Simulation summary

Within r2SCAN+U and HSE06, rhombohedral MgNiGa4O8 (R3m, No. 160) is found to have a frequency of the most intense IR-active phonon of 377 cm⁻¹, an absolute infrared intensity of the most intense band of 3271 km/mol, a sum of infrared (IR) band intensities of 8531 km/mol and a maximum polar LO phonon wavenumber of 720 cm⁻¹.

rhombohedral GaAlAsP (R3m, No. 160) was studied in r²SCAN, where its frequency of the most intense IR-active phonon equals 374 cm⁻¹, its absolute infrared intensity of the most intense band equals 589 km/mol, its sum of infrared (IR) band intensities equals 1365 km/mol and its maximum polar LO phonon wavenumber equals 455 cm⁻¹.